First-principles data

| Crystal | System | Method | Remark | Gallium-71 quadrupolar coupling C_Q [MHz] | Asymmetry parameter η of the electric field gradient tensor |
|---|---|---|---|---|---|
| InGaZnO$_{4}$ in the amorphous phase | Ga atom (neighbours O at 1.90, 1.94, 1.98 and 1.98 Å; H at 1.61 Å; nearest metal In at 2.97 Å; 1.61 Å from the defect) at an O vacancy holding one H (charge -1; as H on metal; the missing O was bonded to 2 In, 1 Ga and 1 Zn; nearest metals In at 2.1 Å, Ga at 2.1 Å, Zn at 2.2 Å, In at 2.3 Å and Zn at 3.3 Å) | LAK on r²SCAN geometries | such values missed their lab check; a learned potential made the glass; it may ionize in a larger cell; metals trap two of the electrons, and in HSE06 such forms are almost never as stable as charge +1 | 14.0 | 0.72 |